{"formula": "adsorbate-free Mo (110) facet", "case": "surface Mo atom (bonded to 10 Mo, and to N of the adsorbate; level with the adsorbate-free surface's top heavy atom; one of 2 alike) beside intact adsorbed NO, θ = 0.89 nm⁻²", "xc": "r2SCAN ΔSCF on r2SCAN+rVV10 geometries", "Mo 3d5/2 binding energy (referenced to the Fermi level, calibrated to one measured line) [eV]": 227.78, "XPS chemical shift of Mo 3d5/2 from the substrate component [eV]": -0.12, "ΔBE_initial(Mo 3d5/2) vs. substrate peak [eV]": -0.03, "final-state term of ΔEB(Mo 3d5/2) relative to the substrate peak [eV]": -0.09}